Simulation summary

Calculations on Mg substituting for Zr in AlB2-type ZrB2 [P6/mmm] (1 in 8) with hybrid DFT (HSE06) yield a density of states within about 0.4 eV of the Fermi level of 0.117 states/eV per atom.